HSE06 on r2SCAN geometries predicts that an In atom (neighbours O at 2.06, 2.14, 2.16, 2.20 and 2.20 Å; H at 2.17 Å; nearest metal Ga at 2.97 Å; 2.17 Å from the defect) at an O vacancy holding one H (charge 0; as H on metal; the missing O was bonded to 3 In and 1 Zn; nearest metals Zn at 1.8 Å, In at 1.9 Å, In at 2.3 Å, In at 2.3 Å and Ga at 3.5 Å) in amorphous InGaZnO4 (remark: a learned potential made the glass; it may ionize in a larger cell; this form is never the stable one in HSE06) has a s-orbital spin population in the atom's PAW sphere of 0.009 electrons, an on-site p spin magnetisation within the PAW radius of 0.005 electrons and a n_d↑ − n_d↓ in the atom's PAW sphere of 0.003 electrons.